InGaZnO₄ in a low-density amorphous state at 5.53 g/cm³, Ga atom (neighbours O at 1.78, 1.89 and 1.90 Å; H at 1.58 Å; nearest metal Zn at 3.07 Å; 1.58 Å from the defect) at an O vacancy holding one H (charge -1; as H on metal; the missing O was bonded to 1 In, 2 Ga and 1 Zn; nearest metals Ga at 1.8 Å, In at 2.5 Å, Ga at 2.5 Å, Zn at 2.7 Å and Zn at 2.9 Å) / r²SCAN ΔSCF (remark: not checked against measurements; a learned potential made the glass; it may ionize in a larger cell; metals trap two of the electrons, and in HSE06 such forms are almost never as stable as charge +1; includes a lasting rearrangement of the glass; without the cell's charged background, about 0.2 eV higher per unit of positive charge) / Ga 2p binding energy relative to the average for gallium in the defect-free film -0.33 eV
amorphous-phase Ga₂O₃, Ga atom (with a share of the trapped electrons; neighbours O at 1.87, 1.89 and 1.96 Å; nearest metal Ga at 2.38 Å; 2.82 Å from the defect) at interstitial H (charge -1; as a hydroxyl; nearest metals Ga at 2.4 Å, Ga at 2.4 Å, Ga at 2.8 Å, Ga at 3.0 Å and Ga at 3.3 Å) / HSE06 ΔSCF on r²SCAN geometries (remark: not checked against measurements; a learned potential made the glass; metals trap two of the electrons, and in HSE06 such forms are almost never as stable as charge +1; includes a lasting rearrangement of the glass; without the cell's charged background, about 0.2 eV higher per unit of positive charge) / Ga 2p binding energy relative to the average for gallium in the defect-free film -0.33 eV